According to DFT-r2SCAN, indium(III) arsenide (space group F-43m, #216) (shear plane (001), shear direction [110], remaining stresses zero) has a lowest phonon frequency (over a small supercell's wavevectors without the translations, negative if imaginary, at 28% shear strain) of 0.61 THz.